At the HSE06 level, ordered Sn<sub>0.25</sub>Ge<sub>0.75</sub>S<sub>0.5</sub>Se<sub>0.5</sub> (R3m) (-1.5% biaxial strain parallel to (0001), zero out-of-plane strain) shows a half-trace of the in-plane stress tensor (compression negative) of -1.964 GPa.

According to r2SCAN, NaLiCdO<sub>2</sub> (C2/m) has a theoretical energy band gap of 1.51 eV.

According to HSE06, lithium strontium orthosilicate (I-42m) has an E<sub>form</sub> of -2.79 eV atom⁻¹.

According to LDA, Ba<sub>3</sub>PtO<sub>4</sub> (I4/mmm) has an E<sub>form</sub> of -2.37 eV atom⁻¹.

At the r2SCAN level, LiCuInAlTe<sub>4</sub> (I-4) shows a V/N of 30.0 A^3/atom.

At the sX-LDA level, Ba<sub>4</sub>MgTe<sub>5</sub> (R-3m) shows a theoretical energy band gap of 1.79 eV.

At the PBEsol level, ReFeNi (P3m1) (remark: not the ground state) shows a net magnetic moment μ of 0.62 μB/atom.

At the PET-MAD-S 1.6 (machine-learned potential) level, BaAuGe (P6<sub>3</sub>/mmc) shows an E<sub>form</sub> of -0.77 eV atom⁻¹.

At the PBEsol level, BaLaAu<sub>2</sub>As<sub>2</sub> (P-3m1) (at the lattice parameters of BaLaNi<sub>2</sub>As<sub>2</sub>) (remark: doubtful) shows a Drude plasma energy ħω_p along the c axis of 1.136 eV and a ρ<sub>0λ</sub> along c of 139.2 10⁻¹⁶ Ω m².

At the r²SCAN+D3(BJ) level, Cs<sub>2</sub>LiAlF<sub>6</sub> (P-3m1) shows a low-frequency dielectric constant of 6.8.

According to HISS, sodium metaaluminate (I-42d) has a theoretical E<sub>g</sub> (direct) of 7.106 eV.

According to LAK, CdGa<sub>2</sub>GeAs<sub>4</sub> (I-42m) has an electron effective mass m* of 0.06 mₑ.

At the PBEsol level, Ti<sub>2</sub>NbSi<sub>3</sub> (P-6m2) (at the lattice parameters of Ti<sub>2</sub>NbAl<sub>3</sub>) shows a ρ<sub>0λ</sub> along c of 40.58 10⁻¹⁶ Ω m².

At the r2SCAN level, K<sub>2</sub>TeI<sub>4</sub> (I4/mmm) shows an electron effective mass m* of 0.48 mₑ.

According to PET-OMat-S (machine-learned potential), ordered MgSe<sub>0.5</sub>Te<sub>0.5</sub> (R3m) (remark: without LO-TO splitting) has a highest-frequency Γ mode without LO–TO splitting of 287 cm-1.

According to PBEsol, BaPdGeSi2 (#107) has an elastic stiffness coefficient c<sub>33</sub> of 139.4 GPa, an elastic stiffness coefficient c<sub>44</sub> of 56.86 GPa, a Poisson's ratio from the Hill-averaged bulk and shear moduli of 0.259, a longitudinal wave speed c<sub>L</sub> in a polycrystal of 4.941 km/s, a v<sub>t</sub> (polycrystal) of 2.817 km/s and an elastic Debye temperature θ<sub>D</sub> of 343.8 K.

According to r2SCAN, FrTl<sub>2</sub>NbSeS<sub>3</sub> (Cm) has a m<sub>h</sub>* (harmonic average over directions) of 0.997 mₑ, a highest phonon frequency at q = 0 for the cell used in the calculation of 430.3 cm-1 and an alloy formation enthalpy from the I-42m parent compounds FrTl<sub>2</sub>NbS<sub>4</sub> and FrTl<sub>2</sub>NbSe<sub>4</sub> of -8.452 meV atom⁻¹.

At the HSE06 level, KLi<sub>2</sub>Sb (R-3m) shows a V/N of 27.9 A^3/atom.

According to r2SCAN, MgZn2O3 (I-4m2) (-1.5% biaxial strain in the (110) plane) has a unit-cell edge length a of 3.248 angstrom, a unit-cell edge length c of 13.36 angstrom, a volumetric mass density of 4.790 g/cc, a mean NN distance of 1.965 angstrom, a smallest first-neighbour distance of magnesium of 1.957 angstrom and a longest Mg–neighbour distance in the first coordination sphere of 1.957 angstrom.

At the GW (G0W0@HSE06) level, B3 beryllium selenide shows a theoretical energy band gap of 4.15 eV. Experimentally, it has a band gap of 4.2 eV.

At the HSE06 level, CdSn2O5 (Cmcm) shows a theoretical energy band gap of 2.14 eV.

According to HSEsol, Ga3NP2 (Imm2) has a theoretical energy band gap of 1.12 eV.

According to BLYP, PtAsTe (Pmn21) has a N(E) within ~0.2 eV of E<sub>F</sub> of 0.520 states/eV per atom.

According to r2SCAN, In2Ga2AlAs5 (I-4m2) has a lowest optical phonon frequency at Γ (imaginary shown as negative) of 49.51 cm-1.